Simulation summary

ZnMg5O6 (space group P31m), under 20 GPa pressure / r2SCAN+D3(BJ) / calculated band gap: 3.26 eV
low cristobalite (SiO2) / DFT-PBE / static relative permittivity: 4.0 [observed: static permittivity = 3.81 (cristobalite, ceramic, microwave frequency)]
VTiMoNbO8 (space group Cm) / DFT-r2SCAN / average DOS within approximately ±0.4 eV of the Fermi level: 0.306 states/eV per atom / spin polarization ratio near the Fermi energy: 73.90 % / highest spin moment of any atom: 1.169 μ_B
Ru3MoLi4P4 (space group Amm2) / DFT-r2SCAN / average DOS within approximately ±0.4 eV of the Fermi level: 0.449 states/eV per atom
LuYAl2O6 (space group P4/mmm) / DFT-PBEsol / calculated minimum direct energy gap: 3.556 eV
ordered In1.5Al0.5O3 (space group Cm) / DFT-PBEsol / volume per atom: 12.2 Å³ per atom
InYN2 (space group P21/m), (010) plane strained biaxially by +3% / SevenNet-0+D3(BJ) (machine-learned potential) / E_strain: 20.02 meV per atom / average in-plane stress (tensile positive): 7.492 GPa
AlMn2As3 (space group P-6m2) / DFT-PBE (remark: doubtful: it includes the strain energy of another functional's geometry) / ΔEf: -0.11 eV atom⁻¹